## trigonal ordered Sn₀.₈Ge₀.₂Se₂ (P3̄m1), +1.2% [11̄00] uniaxial strain
PBE+D3(BJ) results
V/N: 24.9 Å3/atom

## rhombohedral NbTaK₂O₆ (R3m)
DFT (PBEsol) results
V/N: 12.9 Å3/atom

## Hf2ZrMoN4 (P4mm), at 2 GPa
MACE-MPA-0 (machine-learned potential) results
V/N: 11.5 Å3/atom

## trigonal ZrHf₂Se₄Te₂ (P3m1), (0001) biaxial strain, ε = -1%
rev-vdW-DF2 results
V/N: 26.0 Å3/atom